r²SCAN+rVV10//rev-vdW-DF2 predicts that the reaction AlHCl2* → AlCl2* + H* on Ni(111) (remark: this method puts whole depositions too far uphill) has a reaction energy for separately adsorbed reactants and products of -0.70 eV.